Li/Ta co-doped rocksalt AlN with 12.5% Li and 12.5% Ta on the cation sites, no applied stress, one SQS realization with cell contents Al₃₆Li₆Ta₆N₄₈; r2SCAN+rVV10; effective coordination number (ECN) of Al 5.7; average bond length of Al 2.026 Å; effective coordination number (ECN) of Ta 5.6; average bond length of Ta 2.055 Å; effective coordination number (ECN) of Li 5.8; average bond length of Li 2.131 Å